Compound  Space group  Case  Theory  Refractive index at 589 nm (for photon energies below the direct gap)  Refractive-index anisotropy Δn at 589 nm (when below the direct energy gap)
rhombohedral Rb4MgCl6  R-3c  gap: HSE06, wavelength: 589, thickness: 500  r²SCAN+rVV10 with independent particles and HSE06's gap, at 589 nm  1.61  0.009
CsGaS2-mC16  C2/c  gap: HSE06, wavelength: 589, thickness: 500  r²SCAN with independent particles and HSE06's gap, at 589 nm  2.01  0.121
LiInSi2O6 clinopyroxene  -  gap: HSE06, wavelength: 589, thickness: 500  r²SCAN with independent particles and HSE06's gap, at 589 nm  1.68  0.022
tetragonal BaCuSeF  P4/nmm  gap: HSE06, wavelength: 589, thickness: 500  r²SCAN with independent particles and HSE06's gap, at 589 nm  2.45  0.214
ilmenite LiNbO3  -  gap: HSE06, wavelength: 589, thickness: 500  r²SCAN with independent particles and HSE06's gap, at 589 nm  2.11  0.262
monoclinic Sr3WO6  P2_1/c  gap: HSE06, wavelength: 589, thickness: 500  r²SCAN with independent particles and HSE06's gap, at 589 nm  2.03  0.021